Computed values

Q: What does rev-vdW-DF2 give for H2 on Mo(110) with one threefold-hollow O per two surface Mo atoms in a (2×1) arrangement (coverage 0.89 per nm², intact)?
A: The shortest bond from adsorbate H to surface Mo is 1.96 Å.